First-principles data

Calculations on P-3m1 MgCl2(0001) on P63/mmc YCuO2(11-20) with r²SCAN+rVV10 yield a work of separation (WoS) of 0.293 J/m^2, a shortest distance across the interface of 3.04 Å and an interfacial dipole of -0.454 eV. With r²SCAN+rVV10 with HSE06 band edges, we obtain for R-3 NaBiO3(0001) on R-3c Cr2O3(01-12) a valence-band offset (NaBiO3 minus Cr2O3) of -1.39 eV and a conduction-band offset (NaBiO3 minus Cr2O3) of -3.30 eV. Calculations on the interface of SrTiO3 with NaSbO3 on a (001) LaAl0.75Ga0.25O3 substrate with a dielectric-dependent hybrid with spin–orbit coupling (remark: this method failed a lab check: barrier for electrons) yield a conduction-band offset (NaSbO3 minus SrTiO3) of -0.913 eV. With r²SCAN+rVV10, we obtain for AlHf6PtSb (space group P-6, no. 174) (partner: Mg(0001)) a work of adhesion to Mg(0001) (r2SCAN+rVV10) of 2.33 J/m^2 and a r2SCAN+rVV10 wetting ratio with Mg(0001) of 1.64. With r²SCAN+U, we obtain for FeLiO6Si2 (space group P4_3, no. 78) an in-plane strain ε at the optimal symmetry-retaining epitaxial match with sapphire(0001) of 0.20 %, a smallest supercell area matching sapphire(0001) to within 2% of 59 Å², an ε_misfit for the best simple lattice match to Si(001) without symmetry breaking of 0.2 % and an ε_misfit (best simple match on α-Al₂O₃(0001)) of 0.20 %. Calculations on NP3Zn6 (space group P4_2/nmc, no. 137) with r2SCAN yield an in-plane strain for the best match to the Si(001) substrate without symmetry breaking of 1.2 %, a smallest commensurate supercell area on Si(001) with at most 2% strain of 59 Å², an ε_misfit for the best simple lattice match to Si(001) without symmetry breaking of 1.2 % and an epitaxial strain on Si(001) (best simple match) of 1.2 %. With r²SCAN+rVV10, we obtain for CuAu(101) on HfO2(100) (polar orthorhombic hafnia structure) an equilibrium interfacial distance d0 of 2.01 Å. Calculations on YSi2(103) [I4_1/amd] grown on CaO(100) [Fm-3m], coincidence cell 2 with r²SCAN+rVV10 yield a shortest distance across the interface of 1.82 Å and an interfacial dipole of 2.58 eV. Calculations on BiOBr(001) [P4/nmm] grown on BiOCl(001) [P4/nmm] with r²SCAN+rVV10 yield a work of separation (WoS) of 0.370 J/m^2, a shortest distance across the interface of 3.65 Å and an interfacial dipole of -0.0715 eV. Calculations on the Lu2O3(110) [Ia-3]/CdS(110) [F-43m] heterojunction with r²SCAN+rVV10 with HSE06 band edges yield a valence-band offset (Lu2O3 minus CdS) of -0.898 eV and a conduction-band offset (Lu2O3 minus CdS) of 2.71 eV. Calculations on Fm-3m SrF2(111) on P4/ncc Sr3SiO5(101) with r²SCAN+rVV10 yield a work of separation (WoS) of 1.01 J/m^2, a shortest distance across the interface of 2.27 Å and an interfacial dipole of -0.975 eV. Calculations on Al3Hf3NNb2 (space group P6_3/mcm, no. 193) (partner: MgO(001)) with r²SCAN+rVV10 yield an interfacial adhesion work with MgO(001) computed using r2SCAN+rVV10 of 1.28 J/m^2. With r²SCAN+rVV10 with HSE06 band edges, we obtain for a vertical Bi2Te2S/ZrNBr heterostructure of monolayers a conduction-band offset (Bi2Te2S minus ZrNBr) of -0.477 eV. With r²SCAN+rVV10 with HSE06 band edges, we obtain for the Si3N4(11-20) [P6_3/m]/AlN(10-10) [P6_3mc] heterojunction a valence-band offset (Si3N4 minus AlN) of -0.426 eV and a conduction-band offset (Si3N4 minus AlN) of -0.280 eV. With r²SCAN+rVV10 with HSE06 band edges, we obtain for P63/mmc Ru(10-10) on Fm-3m NaCl(100) (remark: this method failed a lab check: a barrier's change between two metals on one substrate) an n-type Schottky barrier of 2.24 eV and a p-type Schottky barrier of 4.44 eV. With r2SCAN, we obtain for CdHf9Sn2 (space group P4/mmm, no. 123) an E_form of -0.18 eV atom⁻¹. Calculations on YMg(100) [Pm-3m] grown on GaN(11-20) [P6_3mc] with r²SCAN+rVV10 (remark: this method failed a lab check: work of separation) yield a work of separation (WoS) of 3.49 J/m^2. Calculations on F-43m LiZnP(110) on F-43m GaAs(110) with r²SCAN+rVV10 yield a work of separation (WoS) of 1.54 J/m^2, a shortest distance across the interface of 2.41 Å and an interfacial dipole of -0.855 eV. Calculations on Pbcn Mo2C(010) on P42/mnm GeO2(110) with r²SCAN+rVV10 with HSE06 band edges (remark: this method failed a lab check: a barrier's change between two metals on one substrate) yield an n-type Schottky barrier of 0.588 eV and a p-type Schottky barrier of 3.16 eV. Calculations on P4/nmm BiOCl(001) on Fm-3m LiF(100) with r²SCAN+rVV10 yield a work of separation (WoS) of 0.199 J/m^2, a shortest distance across the interface of 3.14 Å and an interfacial dipole of 0.225 eV. With r²SCAN+rVV10, we obtain for MgI2(0001) [P-3m1] grown on BaMg2Sb2(0001) [P-3m1] a work of separation (WoS) of 0.206 J/m^2, a shortest distance across the interface of 3.39 Å and an interfacial dipole of -0.473 eV. With r²SCAN+rVV10 with HSE06 band edges, we obtain for the BN(0001) [P6_3/mmc]/Ba2ZrO4(001) [I4/mmm] heterojunction a valence-band offset (BN minus Ba2ZrO4) of -1.70 eV and a conduction-band offset (BN minus Ba2ZrO4) of -0.798 eV. With r2SCAN, we obtain for a BaSi/SiGe(110) stack an energy per unit interface area of 0.410 J/m^2. With r²SCAN+rVV10, we obtain for Pt(111) [Fm-3m] grown on CaS(100) [Fm-3m], coincidence cell 2 a shortest distance across the interface of 2.40 Å and an interfacial dipole of 2.57 eV. Calculations on the interface of GaAsSb (Sb fraction 0.6875) with AlAs on a (110) In0.25Ga0.75As substrate with HSE06 with spin–orbit coupling yield a conduction-band offset (AlAs minus GaAs0.3125Sb0.6875) of 0.0781 eV and a theoretical band gap of AlAs of 1.92 eV. Calculations on P63mc CdS(0001)A on F-43m InP(111)B with r²SCAN+rVV10 yield a work of separation (WoS) of 1.97 J/m^2, a shortest distance across the interface of 2.54 Å and an interfacial dipole of -0.271 eV. With r2SCAN, we obtain for B2Co5Fe8 (space group I4_1/amd, no. 141) an average volume per atom of 10.6 Å³ per atom. Calculations on the CaF2(111) [Fm-3m]/RbTmS2(0001) [R-3m] heterojunction with r²SCAN+rVV10 with HSE06 band edges (remark: 4f levels left out) yield a valence-band offset (CaF2 minus RbTmS2) of -6.97 eV and a conduction-band offset (CaF2 minus RbTmS2) of -0.664 eV. With r2SCAN, we obtain for AlTa on amorphous SiO2 (remark: a learned potential made the glass) an effective work function of 4.00 eV, an electrode work function (WF) after interface cleavage of 4.24 eV and an unrelaxed work of adhesion of 0.945 J/m^2. With r²SCAN+rVV10 with HSE06 band edges, we obtain for a film of Pt(111) [Fm-3m] on BaF2(111) [Fm-3m] (remark: this method failed a lab check: a barrier's change between two metals on one substrate) an n-type Schottky barrier of 4.64 eV and a p-type Schottky barrier of 4.20 eV. Calculations on Fm-3m Rb2SnCl6(111) on Fm-3m Cs2SnCl6(111) with r²SCAN+rVV10 yield a work of separation (WoS) of 0.313 J/m^2, a shortest distance across the interface of 3.58 Å and an interfacial dipole of 0.250 eV. Calculations on Pm-3m NdZn(111) on R-3c InF3(0001) with r²SCAN+rVV10 yield a shortest distance across the interface of 2.25 Å and an interfacial dipole of -2.36 eV.